First-principles data

According to PBE0@PBE, the (11-20) surface of GaAlSb2 (R3m) (11.0 Å film) has an electron affinity χ of 3.58 eV.